Computed values

Tl3MoF6 (space group C2/m) was studied in r2SCAN+U, where its mass per unit volume equals 7.14 g/cm3 and its decomposition energy (negative if stable) equals -5 meV/atom.
Within r2SCAN meta-GGA, orthorhombic LaO(O2) (space group Cmcm) is found to have a mass per unit volume of 5.76 g/cm3, a decomposition energy (negative if stable) of 59 meV/atom and a cohesive energy of 5.42 eV/atom.
rhombohedral Os2PoTe3 (space group R-3) was studied in r2SCAN+rVV10, where its net magnetization equals 0.00 μB per atom.
Within r2SCAN meta-GGA, orthorhombic ScAlN2 (space group Pmc21) is found to have a mass per unit volume of 3.42 g/cm3, a decomposition energy (negative if stable) of 197 meV/atom and a cohesive energy of 6.01 eV/atom.